Calculated properties

r²SCAN+D3(BJ) run on β-GaSe, P63/mmc starting geometry finished: formation enthalpy = -0.68 eV per atom [expt.: GaSe (phase not stated): formation enthalpy = -146.4 kJ/mol, or -0.7587 eV/atom (298 K)]
HSE run on IrNiCuAl in F-43m (remark: doubtful: it includes the strain energy of another functional's geometry) finished: formation enthalpy = -0.45 eV per atom
optB86b-vdW run on TaVMo2 in Cmmm (remark: doubtful: it includes the strain energy of another functional's geometry) finished: formation enthalpy = -0.09 eV per atom
BEEF-vdW run on Sb3Se2 in R-3m finished: formation enthalpy = -0.12 eV per atom
optB88-vdW run on Hf3Se4Te2 in C2/m finished: formation enthalpy = -1.24 eV per atom
TPSS run on SrPd2Si2 in I4/mmm finished: formation enthalpy = -0.71 eV per atom
r²SCAN+D3(BJ) run on Ta2CSi in Pmc2_1 finished: formation enthalpy = -0.21 eV per atom
GGA-PBEsol run on WZnAl2 in I-4m2 finished: formation enthalpy = -0.09 eV per atom
SevenNet-l3i5 (machine-learned potential) run on Nb2V3Fe in R-3m finished: formation enthalpy = -0.17 eV per atom
HSE run on CaLa2PtAl3Ge2 in Amm2 finished: formation enthalpy = -0.90 eV per atom
r²SCAN run on Hf2CSb in R-3m finished: formation enthalpy = -0.78 eV per atom
HSE run on Li2Te in P4/nmm finished: formation enthalpy = -1.11 eV per atom [expt.: Li2Te (Fm-3m): formation enthalpy = -85 kcal/mol (298 K)]
MACE-MPA-0 (machine-learned potential) run on smithsonite (ZnCO3) finished: formation enthalpy = -1.58 eV per atom [expt.: formation enthalpy = -812.78 kJ/mol (smithsonite, 298 K)]
RPA@r²SCAN run on TiPt2Cu in I4/mmm finished: formation enthalpy = -0.79 eV per atom
PET-MAD-S 1.6 (machine-learned potential) run on Li2BrClF8 in P-4 (remark: doubtful: it relaxed to a cell whose proportions differ from the given one's by over 8%) finished: formation enthalpy = -1.56 eV per atom
GAM run on Au2InBS4 in I-4 finished: formation enthalpy = -0.09 eV per atom